When F migration toward the Co/Si-terminated (110) face of CoSi2 from just beneath it (1.2 F atoms/nm², from its most stable site up to 2.15 Å deep to that on the surface) is calculated with r2SCAN+rVV10 on rescaled rev-vdW-DF2 geometries (remark: not checked against measurements), the overall barrier (without zero-point energy) is 0.24 eV.
When the thermal Ir ALD recipe on Ir(111) with an Ir(C5H5)(COD) dose, then a dose of O2, then one of H2 (doses: 10 Pa for 2 s then 100 Pa for 10 s then 100 Pa for 10 s, with 5 s purges, cod: 1,5-cyclooctadiene) is calculated with a mean-field microkinetic model on r2SCAN+rVV10//rev-vdW-DF2 (worse than guessing on published processes) (remark: this model missed its lab check; the model has no sink for the precursor's carbon, so any that stays limits growth; no sign that the precursor is stable), the highest temperature of the ALD window (scanned from 50 to 400 °C) is 400 °C.